Computed values

4H-SiC (P6_3mc), F-on-C substitution paired with a vanadium-on-Si substitution, polytype 4H, total charge Q = -1, local symmetry Cs / DFT-r2SCAN / F–Si bond length at the defect: 1.613 angstrom / net integrated spin magnetization: 3 μB